DFT results

Au3Ti6N4 (space group P-31m, no. 162)
functional: r2SCAN meta-GGA
incompressibility: 195 GPa